lone Ru adatom on the Zr-alloyed Cu(111) surface, with Zr in 25% of top-layer sites by DFT-PBEsol (remark: the same calculation in r2SCAN+rVV10 missed its lab check on metal adatoms; the adatom is metastable, as it's lower once it enters or rearranges the surface; the added element's arrangement is assumed) => energy change on adsorbing an isolated atom on the surface (negative if bound) -6.050 eV